DFT results

At the HSE06 level, C substituting for O neighboring an interstitial H atom in ordered Hf0.5Zr0.5O2 (Pc, #7) (ordered alloy, ground-state structure in each charge state) (remark: not checked against measurements) shows a ΔV_rel (q = -3, EF = EV) of 11.5 Å³, a V_rel (q = -3, EF = CBM) of 6.2 Å³, a strain derivative of the defect formation energy, dE_f/dε, for biaxial tension in the (001) plane, q = -3, EF at the VBM of -137 meV/% and a dE^f/dε under [100] uniaxial tension, charge state -3, EF = EV of 37 meV/%.
According to HISS, interstitial O in amorphous InGaZnO4 of low density (5.53 g/cm³) (at a site where it rests at charge 0 as a peroxide ion, with O bonded to Ga at 1.91 Å, Zn at 2.02 Å, and O bonded to Zn at 1.90 Å, In at 2.20 Å) (remark: a learned potential made the glass; not checked against measurements, and a related check on crystals missed; a single hole may be bound too weakly; one site in one model; includes a lasting rearrangement of the glass; a lower form of another sort isn't counted) has a (-1/0) CTL below the CBM of 1.01 eV, a (-2/-1) CTL below the CBM of 2.00 eV, an acceptor ionization energy (-1/0) of 2.49 eV and a (-2/-1) CTL above the VBM of 1.50 eV.
At the CCSD(T)//ωB97X-D3(BJ) level, the gas-phase dissociative electron attachment e⁻ + nHexNH2 → CH3CH2CH2CH2CH2⁻ + CH2NH2 (parent molecule: hexylamine) (remark: not checked against measurements) shows a thermodynamic threshold energy at 0 K of 3.47 eV.
At the HSE06 ΔSCF on r2SCAN+rVV10 geometries level, a Si atom (in C4H10OSi; bonded to O and C, and to 2 O of the surface) of the adsorbed product of the step O-H* + O-Si(nPr)(OMe)2* → (O)2Si(nPr)(OMe)* + MeOH (earlier: Si(nPr)(OMe)3 binds at O-H and loses OMe as MeOH) on non-crystalline SiO2 carrying 4.1 OH per nm² of surface (coverage = 0.69/nm2) (remark: its lab check passed, but had no case like this; one small patch, and a learned potential made the glass; the surface is metastable, as it has a lower form; the product may have lower forms) shows a Si 2p3/2 core-level binding energy (CLBE, from the surface's pre-adsorption vacuum level, aligned to one measured peak) of 108.19 eV and a Si 2p3/2 binding energy shift relative to the substrate peak of -0.72 eV.
According to r2SCAN+rVV10, the reaction Si-O + NH3 → Si-NH2 + H-O of one molecule with one Si-O bond in glassy Al2SiO5 (at one 1.66 Å bond picked as typical, with the attacked Si bonded to 4 O, and the leaving O to 1 Si and 2 Al at angles of 106° and 116° to the bond, at the transition state) (remark: a learned potential made the glass; other bonds change too; the attacked bond doesn't fully break) has a Bader effective charge of the Si being attacked of 3.20 e, a Bader charge on the leaving O atom of -1.56 e, a Bader charge on the N atom of the molecule of -1.61 e and a Bader charge of the transferred hydrogen of 0.68 e.
At the r²SCAN level, Si substituting for P in zinc-blende AlP (charge state -1) shows a separation between the silicon atom and each of its 4 nearest aluminum atoms of 2.38 angstrom and a spring constant along the Si–Al axis for each of the 4 nearest Al atoms of 8.1 eV/Å².
At the RPBE ΔSCF on r2SCAN+rVV10 geometries level, a surface Mo atom (bonded to H and 10 Mo, and to C of the adsorbate; level with the adsorbate-free surface's top heavy atom) beside reacted thiophene (rearranged) on uncovered (110) face of molybdenum (coverage = 0.89/nm2) (remark: its lab check passed, but had no case like this; other products may be lower) shows a Mo 3d5/2 binding energy (referenced to the Fermi level, calibrated to one measured line) of 227.83 eV and a Mo 3d5/2 binding energy shift relative to the substrate peak of -0.06 eV.
At the r2SCAN molecular dynamics level, the recoil ejection of Cl from the surface of initially bare Si(100), with buckled dimers (p(2×2)), then modified (added Cl: 5.1 per nm²) (kick along the outward normal to the Cl atom, which has 1 Cl-Si bond to the surface and is outermost, 1.18 nm² cell at 0 K, one trajectory after a recoil of 5.105 eV) shows a restoring force on the chlorine atom at t = 10.13 fs of 2.71 eV/Å, a restoring force on the chlorine atom at t = 22.49 fs of 2.38 eV/Å, a restoring force on the chlorine atom at t = 37.92 fs of 1.85 eV/Å, a restoring force on the chlorine atom at t = 58.24 fs of 1.00 eV/Å, a restoring force on the chlorine atom at t = 82.09 fs of 0.47 eV/Å and a restoring force on the chlorine atom at t = 113.89 fs of 0.23 eV/Å.
According to r2SCAN+rVV10, Pca21-phase HfO2 in which Zr fills adjacent cation planes normal to b in turn, on 50% of the cation sites (unclamped Hf16Zr16O64 supercell, homogeneous polarization inversion that interconverts the polar and nonpolar layers) (remark: another path to the same state is lower) has a VTS per cation of 35.76 Å³ and a computed Eg (at the transition state) of 5.24 eV.
According to HSE06, an O vacancy with added N near the interface of amorphous HfO2 on amorphous In3GaZn2O8 (0.5 Å into the amorphous In3GaZn2O8 from interface 1) (remark: one site in one model; a metastable level; the glass itself may hold the carrier; includes a wider rearrangement of the stack; this method missed its lab check) has a thermodynamic transition level ε(+3/+2) relative to the valence band maximum of amorphous In3GaZn2O8 of 1.65 eV and a thermodynamic transition level ε(+2/+1) relative to the valence band maximum of amorphous In3GaZn2O8 of 1.54 eV.
According to r²SCAN, monoclinic (P21/c) ZrO2 with S on 3.12% of the anion sites (relaxed lattice, Zr32O62S2 simulation cell) has an average clamped static dielectric constant of 21.6, a minimum principal static dielectric constant (clamped, constant strain) of 17.7, an intermediate principal static κ at fixed strain of 22.7 and a largest principal static dielectric constant at fixed strain of 24.5.
According to PBEsol + Landauer transport, Ni at the Σ3 (112)[1-10] symmetric tilt grain boundary in fcc Cu (substituting for Cu, 3.19 solute atoms per nm²) (remark: the same calculation in r2SCAN missed its lab check on pure metals' clean boundaries; the solute hardly binds there; the solute's site lies off the boundary plane; may not be converged) has a RA_doped − RA_clean of 0.035 fΩ m², a RA of 0.139 fΩ m², an average electron reflection coefficient of 13.5 % and a G/A (Landauer) of 0.9758 ×10¹⁵ S/m².
According to LAK on r2SCAN geometries, a Ga atom (bonded to 4 O at 1.81 to 1.94 Å) in amorphous In-Ga-Zn oxide (In:Ga:Zn = 3:2:1) (defect-free, quenched sample 1) (remark: such values missed their lab check; a learned potential made the glass) has a C_Q(⁷¹Ga) of -22.7 MHz.
At the r²SCAN level, a Ga atom (neighbours O at 1.82, 1.84 and 1.88 Å; H at 1.64 Å; nearest metal Zn at 2.97 Å; 1.64 Å from the defect) at an O vacancy holding one H (charge +1; as H on metal; the missing O was bonded to 1 Ga and 2 Zn; nearest metals Ga at 1.9 Å, Zn at 2.0 Å, Zn at 2.6 Å, Zn at 2.8 Å and Zn at 2.9 Å) in amorphous GaZnO_x (Ga/Zn = 1/5) (remark: such values missed their lab check; a learned potential made the glass; includes a lasting rearrangement of the glass) shows a C_Q(⁷¹Ga) of 9.7 MHz and an asymmetry parameter η of the electric field gradient tensor of 0.40.
According to CCSD(T)//ωB97X-D3(BJ), the gas-phase dissociative ionization e⁻ + SnMeI2 → SnI2 + CH3⁺ + 2 e⁻ (remark: not checked against measurements) has a thermodynamic threshold energy at 0 K of 10.88 eV.
At the ωB97M-V//ωB97X-D3(BJ) level, the gas-phase dissociation In(allyl)Me2⁻ (rearranged) → InMe2 + allyl⁻ (remark: not checked against measurements) shows a D(0 K) of 2.07 eV.